Q: What does r2SCAN+rVV10 give for the Y2BiO2(103)/RbLaO2(10-14) interface, coincidence cell 2 (remark: this method failed a lab check: work of separation)?
A: The separation work is 0.882 J/m^2.

Q: What does r2SCAN+rVV10 give for the Ir(110)/SnO2(110) interface, coincidence cell 2 (remark: this method failed a lab check: work of separation)?
A: The separation work is 2.00 J/m^2.